orthorhombic FeGd₃O₆ (Cmc2₁, No. 36); HSE06; Young's modulus E from the HSE06 hybrid functional 160 GPa; modulus of rigidity (G) 60.9 GPa; B 140 GPa; modulus of rigidity for the most compliant shear plane and direction 45.3 GPa
MgMnTi2O6 (R3); HSE06; Young's modulus E from the HSE06 hybrid functional 214 GPa; G_HSE06 82 GPa; B 178.4 GPa